Calculated properties

monoclinic Ag1 Li1 Sc4 Zn2 [C2/m] was studied in MACE-MPA-0 (machine-learned potential), where its volume equals 19.5 Å³ per atom.

rhombohedral Hg2 Se1 Te4 Zn3 [R3m] was studied in DFT (PBEsol), where its volume equals 29.3 Å³ per atom.